DFT results

1. Al2Pd2LaAg [No. 164]: r2SCAN meta-GGA volume 19.5 Å3/atom